Calculated properties

DFT (r2SCAN) gives SrRh(PO4)2 [C2/m, monoclinic] a G of 43.8 GPa, a Young's modulus of elasticity of 111 GPa, a Poisson's ratio (μ) of 0.27, a D_calc of 4.16 g/cm³, a bulk modulus (K) of 69.6 GPa and a universal anisotropic index of 0.73.

DFT (r2SCAN) gives Cr3CoRh4 [I4/mmm, tetragonal] a G of 118 GPa, a Young's modulus of elasticity of 294 GPa, a Poisson's ratio (μ) of 0.25, a D_calc of 9.81 g/cm³, a bulk modulus (K) of 194 GPa and a universal anisotropic index of 0.69.

r2SCAN+rVV10 predicts that LaSbTe [Pnma] has a G of 35.8 GPa, a Young's modulus of elasticity of 88.5 GPa, a Poisson's ratio (μ) of 0.24, a D_calc of 6.87 g/cm³, a bulk modulus (K) of 55.6 GPa and a universal anisotropic index of 0.54.

DFT (r2SCAN) predicts that La3PdN [Pnma] has a G of 20.5 GPa, a Young's modulus of elasticity of 56.3 GPa, a Poisson's ratio (μ) of 0.37, a D_calc of 7.16 g/cm³, a bulk modulus (K) of 72.6 GPa and a universal anisotropic index of 0.15.

DFT (r2SCAN) gives MoFe2P12 [Pbcn, orthorhombic] a G of 131 GPa, a Young's modulus of elasticity of 307 GPa, a Poisson's ratio (μ) of 0.17, a D_calc of 4.45 g/cm³, a bulk modulus (K) of 154 GPa and a universal anisotropic index of 0.03.

r2SCAN+U+rVV10 gives CsW3Cl9 [P-3, trigonal] a G of 11.1 GPa, a Young's modulus of elasticity of 27.4 GPa, a Poisson's ratio (μ) of 0.24, a D_calc of 5.13 g/cm³, a bulk modulus (K) of 17.3 GPa and a universal anisotropic index of 0.63.

DFT (r2SCAN) predicts that Ca8RhAu2 [C2/m, monoclinic] has a G of 9.9 GPa, a Young's modulus of elasticity of 26.2 GPa, a Poisson's ratio (μ) of 0.32, a D_calc of 3.77 g/cm³, a bulk modulus (K) of 23.0 GPa and a universal anisotropic index of 1.8.

DFT (r2SCAN) predicts that FePt5Sb [P4/mmm, tetragonal] has a G of 73.3 GPa, a Young's modulus of elasticity of 196 GPa, a Poisson's ratio (μ) of 0.34, a D_calc of 16.4 g/cm³, a bulk modulus (K) of 202 GPa and a universal anisotropic index of 0.46.

DFT (r2SCAN) predicts that Ca2AgAu [Pmc21] has a G of 19.2 GPa, a Young's modulus of elasticity of 50.6 GPa, a Poisson's ratio (μ) of 0.32, a D_calc of 6.19 g/cm³, a bulk modulus (K) of 45.5 GPa and a universal anisotropic index of 0.43.

DFT (r2SCAN) gives La3CuO6 [P2/m, monoclinic] a G of 53.3 GPa, a Young's modulus of elasticity of 141 GPa, a Poisson's ratio (μ) of 0.32, a D_calc of 6.44 g/cm³, a bulk modulus (K) of 126 GPa and a universal anisotropic index of 1.1.

DFT (r2SCAN) gives VCrNiIr [Pmmm] a G of 111 GPa, a Young's modulus of elasticity of 283 GPa, a Poisson's ratio (μ) of 0.27, a D_calc of 11.7 g/cm³, a bulk modulus (K) of 207 GPa and a universal anisotropic index of 1.1.

DFT (r2SCAN) predicts that AgMnTaS4 [Imma] has a G of 19.5 GPa, a Young's modulus of elasticity of 53.6 GPa, a Poisson's ratio (μ) of 0.37, a D_calc of 5.46 g/cm³, a bulk modulus (K) of 68.9 GPa and a universal anisotropic index of 1.7.

DFT (r2SCAN) predicts that ZrTiCSe [P6_3mc, hexagonal] has a G of 114 GPa, a Young's modulus of elasticity of 277 GPa, a Poisson's ratio (μ) of 0.22, a D_calc of 6.38 g/cm³, a bulk modulus (K) of 163 GPa and a universal anisotropic index of 0.08.

DFT (r2SCAN) predicts that PdAg3 [Pm-3m, cubic] has a G of 33.3 GPa, a Young's modulus of elasticity of 91.5 GPa, a Poisson's ratio (μ) of 0.37, a D_calc of 10.8 g/cm³, a bulk modulus (K) of 121 GPa and a universal anisotropic index of 1.4.

DFT (r2SCAN) gives ScMgRh2 [Fm-3m, cubic] a G of 65.5 GPa, a Young's modulus of elasticity of 170 GPa, a Poisson's ratio (μ) of 0.30, a D_calc of 7.32 g/cm³, a bulk modulus (K) of 141 GPa and a universal anisotropic index of 0.00.

r2SCAN+rVV10 predicts that bismuthyl nitrate (BiO(NO3)) [Pcca, orthorhombic] has a G of 32.8 GPa, a Young's modulus of elasticity of 84.3 GPa, a Poisson's ratio (μ) of 0.29, a D_calc of 6.50 g/cm³, a bulk modulus (K) of 61.4 GPa and a universal anisotropic index of 0.62. Measurements on BiO(NO3) (phase not stated) find a density of 4.93 g/cm³ (298 K).